Simulation summary

MoH adsorbed on Si-terminated Mo5Si3(110) was studied in rev-vdW-DF2, where its d_min(Mo–Si), adsorbate Mo to surface Si equals 2.38 Å, its shortest molybdenum-molybdenum bond from adsorbate to surface equals 2.61 Å, its d_min(H–Mo), adsorbate H to surface Mo equals 1.85 Å and its Mo-H bond length of the adsorbed species equals 1.97 Å.

Within rev-vdW-DF2, MoBr adsorbed on Si-terminated t-MoSi2(112) is found to have a d_min(Mo–Si), adsorbate Mo to surface Si of 2.48 Å, a shortest molybdenum-molybdenum bond from adsorbate to surface of 3.23 Å and a Mo-Br bond length of the adsorbed species of 2.43 Å.

Within rev-vdW-DF2, Mo(CO)5 on Si-terminated Mo3Si(110) (remark: a bond is so stretched that an adsorbate may be little more than its pieces) is found to have a d_min(Mo–Si), adsorbate Mo to surface Si of 2.66 Å, a shortest molybdenum-molybdenum bond from adsorbate to surface of 2.81 Å, a d_min(C–Si), adsorbate C to surface Si of 2.06 Å, a d_min(C–Mo), adsorbate C to surface Mo of 2.04 Å, a d_min(O–Mo), adsorbate O to surface Mo of 2.13 Å and a r_max(Mo–C), adsorbate-internal bonds of 2.14 Å.